compound, space group, case, experiment, theory, remark, result
Mo2Ir, Fm-3m, -, -, PBE, -, calculated density 11.66 g cm⁻³; average distance from each atom to its closest neighbor 2.609 angstrom; length of lattice vector a 6.026 angstrom; average Ir-site bond length (8 nearest neighbors) 2.609 angstrom
BaIn2, P4/nmm, under uniaxial strain of -4.5% in the [110] direction, -, RPBE, -, uniaxial stress σ (positive in tension) -2.065 GPa
2H-molybdenum(IV) telluride, -, biaxially strained by -0.75% in the (0001) plane, "unstrained MoTe2 (2H, P63/mmc): band gap 1.0 eV", HSE06@PBE, -, calculated band gap 1.13 eV
SnGeSi2O8, P1, -, -, PET-OMAD-S (machine-learned potential), -, V/N 15.3 Å³/atom
Mn2InB2, Cmmm, -, -, r2SCAN, doubtful: it includes the strain energy of another functional's geometry, heat of formation -0.03 eV atom⁻¹
Fe3Co2Ni7, P-4m2, biaxially strained by -1.2% in the (001) plane, -, PW91, -, average DOS within approximately ±0.4 eV of the Fermi level 0.742 states/eV per atom; spin polarization near the Fermi level -54.20 %; max. atomic spin moment m_s 2.848 μB
AlScTa2O8, P2, under uniaxial strain of +3% in the [001] direction, -, GLLB-SC, -, hole effective mass (harmonic mean over directions) 2.547 m_e
GeSi5, P3m1, 4 GPa, -, LDA, without LO-TO splitting, highest Γ-point phonon frequency 531 1/cm
CrNbN2, P4/mmm, spin polarization neglected, -, r2SCAN, -, average DOS within approximately ±0.4 eV of the Fermi level 0.921 states/eV per atom
3R-MoSe2, R3m, -, "MoSe2 (phase not stated): hole mass 0.75 m_e (monolayer, spin-resolved, heavier of two spin-split valence bands)", GLLB-SC, -, hole effective mass (harmonic mean over directions) 0.991 m_e
VSn2NbTe8, P2/m, -, -, PBE+D3(BJ), -, magnetic moment per atom 0.15 Bohr magnetons per atom
ordered Sn0.5Ge0.25Si0.25, Pm, under uniaxial strain of -1% in the [001] direction, -, PBEsol, -, V/N 27.9 Å³/atom
KLaHf2O6, P4/mmm, -, -, PW91, -, heat of formation -3.37 eV atom⁻¹
FeAlNP, P3m1, -, -, PBE, not the ground state, V/N 14.9 Å³/atom
ordered CoGe0.5Si0.5, P21, biaxially strained by -0.5% in the (001) plane, -, PBEsol, -, strain energy 0.713 meV/atom; mean biaxial stress (tension positive) -1.824 GPa
MgSiO3, Cm, -, -, r2SCAN, -, electron effective mass m* 0.45 m_e